DFT results

* Cu4 O12 Ta3 Zn1 [R3]: r²SCAN+U largest atomic moment 0.69 μB, magnetisation 0.00 T, lead of parallel spins over the best other order -7 meV per magnetic atom
* O8 Pt2 Sn1 Zn2 [Pnnm], temperature: 300: r2SCAN lattice thermal conductivity along c at 300 K by the Boltzmann equation in r2SCAN 29.10 W/(m K)
* Tm2ReAl3 [P63/mmc]: r2SCAN product of λ and the phonons' mean square energy in r2SCAN 150 meV², logarithmic mean energy of the phonons that couple 16.5 meV
* ordered AcMg0.5Cd1.5Al2 [P-4m2]: PBEsol shear modulus 42 GPa, Young's modulus 104 GPa
* (03-2) Ag3 Cu3 P2 S8 surface [P1]: r2SCAN (remark: perhaps lowered by a distortion) surface energy 0.24 J/m²
* RuWO4 [P21212]: r²SCAN+U volume 10.5 Å³ per atom
* Ge4 Te5 Zn1 [P3m1]: HSEsol theoretical least direct gap 1.22 eV, density 6.16 g/cm³, energy above competing phases 37 meV/atom
* Y2Se3 [R-3c]: r²SCAN+rVV10 formation energy -2.16 eV per atom
* (201) ordered In1.5Al0.5TiSe5 surface [Cm]: r²SCAN+rVV10 (remark: perhaps lowered by a distortion) surface energy 0.35 J/m²
* Fe1 Si2 [P4/mmm]: r2SCAN bulk modulus 197 GPa; vs experiment: bulk modulus = 182 GPa (α)
* BiCuOSe [P4/nmm]: r2SCAN shear modulus 33 GPa, Young's modulus 88 GPa; vs experiment: Young's modulus = 76.5 GPa (tetragonal, ZrSiCuAs type)
* (102) Fe1 Ni2 surface [I4/mmm]: r2SCAN surface energy 2.41 J/m²
* Bi1 La2 O12 P1 V2 [C2/c]: r2SCAN formation energy -2.87 eV per atom
* As1 In2 Li1 Se2 [I-4m2]: HSE06 theoretical band gap 1.42 eV
* As4 Cd1 Ga6 Se4 [P-42m]: r²SCAN+rVV10 bulk modulus 54 GPa
* Al1 Sb1 [F-43m]: HSE06+D3, of the electrons alone, at long wavelengths birefringence 0.000, refractive index 3.126; vs experiment: refractive index = 3.2 (298 K)